Compound & Symmetry & Method & Calculated VBM–CBM gap [eV] & experiment \\
\hline
CeLaTeI$_2$ & R3m & PBE+D3(BJ) & 0.00 & - \\
hcp palladium & P6$_3$/mmc & PBE & 0.00 & Pd (phase not stated): band gap 0 eV (a metal, no gap) \\